Within HSE06, Te substituting for Mo in MoO3-II (P21/m) (1 in 8) (remark: doubtful: it includes the strain energy of another functional's geometry) is found to have an energy of substitution of 5.8 eV. monoclinic Pt1 S1 Se3 Zr1 (Cm) was studied in MS-PBEl, where its electron effective mass m* equals 0.47 m0. Within MACE-MPA-0 (machine-learned potential), Pd2Ni2AgIn5 (P3m1) (remark: without LO-TO splitting) is found to have a top zone-centre optical mode of 180 cm^-1. hexagonal Cu3 In1 (P6_3/mmc) was studied in PBEsol, where its density of states within about 0.2 eV of the Fermi energy equals 0.318 states/eV per atom. Within SevenNet-0 (machine-learned potential), orthorhombic Al1 Ga4 La1 (Cmcm) (remark: without LO-TO splitting) is found to have a top zone-centre optical mode of 277 cm^-1. Within r²SCAN+SOC, a neutral Si-on-Sn antisite in orthorhombic ordered Sn0.1Ge0.2Si0.7 (Imm2) (relative to the pure elements, supercell of 50 atoms) (remark: doubtful: it includes the strain energy of another functional's geometry) is found to have an E_f of -0.4 eV. The (10-11) facet of hexagonal Fe6 Ge6 Sc1 (P6/mmm) (slab thickness = 3.8 Å) was studied in PBEsol (remark: not the ground state), where its calculated bandgap equals 0.0 eV. Within PBEsol, the neutral Zn vacancy (next to 2 Zn) in triclinic Al1 Sr3 Zn3 (P-1) (28-atom supercell) is found to have a density of states within about 0.4 eV of the Fermi energy of 0.730 states/eV per atom.